Within r²SCAN, Ba2NpAmO6 [Fm-3m] is found to have an electron effective mass m* of 6.10 mₑ.

KNaCa2Br6 [R3] was studied in r2SCAN+rVV10, where its electron effective mass m* equals 0.38 mₑ.

YPaN2Se [I4mm] was studied in r²SCAN, where its electron effective mass m* equals 1.70 mₑ.

Within r2SCAN+rVV10, C14H12Cl3N5Os [C2/c] is found to have an electron effective mass m* of 2.80 mₑ.

Within r2SCAN+U, CrO(PO4) [Cc] is found to have an electron effective mass m* of 20.00 mₑ.

BeAs2 [C2/c] was studied in r²SCAN, where its electron effective mass m* equals 0.41 mₑ.

Within r2SCAN+rVV10, KLaGeS4 [P21] is found to have an electron effective mass m* of 1.20 mₑ.

PaO2I [Cmcm] was studied in r2SCAN+rVV10, where its electron effective mass m* equals 16.00 mₑ.